Simulation summary

With r²SCAN, we obtain for Mg7Ga in Pmmn (elements: metals) a ΔE for the lowest-energy site swap of two unlike atoms of 0.16 eV.